Simulation summary

InBi4SbTe9 (Cm, no. 8); MACE-MPA-0+D3(BJ) (machine-learned potential); bulk modulus 37 GPa
TiWRh2 (P4/mmm), (110) surface, 9.8 Å film; DFT (PBE); density of states N(E) averaged over approximately EF ± 0.2 eV 1.111 states/eV per atom